Computed values

At the r²SCAN level, AlNbO4 (P21/c) (remark: without LO-TO splitting) shows a highest zone-center phonon of 865 cm-1.
At the rVV10 level, P4SeS (P-1) shows a volume of 23.4 Å³/atom.
At the GFN1-xTB (tight binding) level, GaAlAs2 (R-3m) (remark: without LO-TO splitting) shows a highest zone-center phonon of 235 cm-1.
At the SCAN+rVV10 level, NbPt (P2/m) shows a volume of 15.7 Å³/atom.